Computed values

formula, space group, system, functional, remark, (+/0) defect level above the top of the valence band [eV], (+/0) defect level below the bottom of the conduction band [eV]
indium gallium zinc oxide (ZnInGaO4), #160, Na_Zn, hybrid DFT (HSE06), a lower state may be missing; the carriers may be the host's own; a charge may not be stable; the host's gap may be too narrow; not checked against measurements, 0.31, 2.74